Calculated properties

| compound | symmetry | system | functional | density of states within about 0.4 eV of the Fermi level [states/eV per atom] | spin polarisation near the Fermi level [%] | largest spin moment on one atom [μB] |
|---|---|---|---|---|---|---|
| Ti6AgAu | Fm-3m | neutral Ti vacancy, 32-atom cell | r2SCAN | 1.089 | 20.61 | 1.172 |